According to LDA, B19 TiPd (space group Pmma) (remark: without LO-TO splitting) has an ω$_{max}$(Γ) of 261 cm⁻¹.
According to PBE, Na2HgO2 (space group I4/mmm) (+2.4% shear strain between [100] and [001]) (remark: without LO-TO splitting) has an ω$_{max}$(Γ) of 596 cm⁻¹.